First-principles data

crystal	space group	case	functional	result
TiRh4Zn2Ge	P4/mmm	Pb dopant on a Ge site (Pb_Ge), 1 out of 4	PBEsol	D(E) averaged from about 0.4 eV below to about 0.4 eV above EF 0.362 states/eV per atom
Ca2Pt4AgGa3	P-4m2	neutral Pt vacancy (site 1 of 3), 30-atom cell, from the pure elements	PET-OMAD-S (machine-learned potential)	formation energy E_f 1.90 eV